Task: estimate the rev-vdW-DF2 result for VWS3Se (P3m1).
Answer: magnetic moment 0.12 μB/atom

Q: What does PBEsol give for CrF3 (R-3c) (+3.6% biaxial strain in the (0001) plane)?
A: The magnetic moment is 0.75 μB/atom.

Task: estimate the PBE result for NiCuO2 (Pmmm, No. 47).
Answer: magnetic moment 0.00 μB/atom

Task: estimate the PBEsol result for Mo2Fe (P-3m1, No. 164) (P-3m1 ordering, 50% unlike pairs).
Answer: magnetic moment 0.82 μB/atom